Simulation summary

r2SCAN gives Y5Se4S in I4/mmm an unscreened free-electron (Drude) plasma energy of 5.11 eV, a lowest principal unscreened plasma frequency of 3.39 eV, a position of the lowest plasmon resonance of 2.79 eV, an above-plasmon transparency window width of 0.00 eV, a plasmonic figure of merit −ε′/ε″ at 633 nm of 1.8 and an opaque-surface solar absorptance α_sol of 32 %.